DFT results

crystal, symmetry, functional, result
NiLiH3, Pm-3m, r2SCAN, ε_2^inter(3 eV) 1.7; ε_2^inter(5 eV) 1.3
Na3B20, Cmmm, r2SCAN, avg. Bader vol. (Na) 8.5 Å³; avg. Bader vol. (B) 9.6 Å³
C8H6N4O8, P21/c, r²SCAN+rVV10, electron effective mass m_e* at 4° from a 7.7 m0; electron mass 4° off the ab-plane normal 45 m0
Zn3Al4Cr2O12, C2/m, r²SCAN+U, cell volume per atom 9.7 Å³ per atom
Sr2RhIrIn4, Amm2, r2SCAN, computed E_g 0.00 eV
TlClO3, R3m, r2SCAN, V_zz(Tl) 2.25 ×10²¹ V/m²; Tl quadrupolar asymmetry parameter η_Q 0.00; V_zz(Cl) -29.0 ×10²¹ V/m²; Cl quadrupolar asymmetry parameter η_Q 0.00; size of the Cl NMR quadrupolar coupling C_Q 57.3 MHz; max. NQR freq. (Cl) 28.7 MHz
Pd12Sn3Si, P4/mmm, r2SCAN, interband ε_2 averaged over 800–2500 nm 50
PdCo2Hf2, P4/mbm, r2SCAN, Hf 5d PDOS at E_F (states/eV/Hf atom) 0.64; Co 3d PDOS at E_F (states/eV/Co atom) 0.39; Pd 4d PDOS at E_F (states/eV/Pd atom) 0.14